formula, space group, case, theory, remark, "computed smallest direct band-gap energy E_g,dir [eV]"
Pr2Te4O11, C2/c, on the r2SCAN structure, B3LYP, 4f levels left out, 5.27